Computed values

Formula  Space group  Theory  Remark  Mixing enthalpy with respect to Cm Cd₃Hg₂Se₄Te and Cm Cd₃Zn₂Se₄Te [meV/atom]
Cd3ZnHgSe4Te  Cm  HSEsol  doubtful: it includes the strain energy of another functional's geometry  4.876